DFT results

Crystal & Space group & System & Method & Work function Φ [eV] & experimental value \\
\hline
CrB-type TaB(131) surface & - & - & GGA-PBEsol & 3.8 & TaB (Cmcm): work function 2.89 eV \\
PdLi2(30-31) surface & P6/mmm & - & r²SCAN & 2.9 & - \\
SnTi3(211) surface & Pm-3m & - & r²SCAN & 3.9 & - \\
Ti4ZnGa5 & P4/m & (211) surface & r²SCAN & 4.4 & - \\